Computed values

r2SCAN run on Cu at the coincidence interface of Ru(0001) with Ta-terminated WC-type TaN(0001), most stable site, one solute atom per 1.01 nm², matched at 16:13 surface cells, rotated by 13.9°, TaN strained by 2.2% and 2.2% (remark: an idealized interface, with no sites tried inside the TaN) finished: shortest Cu-Ta distance from the solute = 2.48 Å, shortest Cu-Ru distance from the solute = 2.51 Å, Bader charge of the Cu solute = -0.15 e, Hirshfeld magnetic moment of the Cu solute = 0.00 μB, Voronoi volume of the Cu solute = 13.7 Å³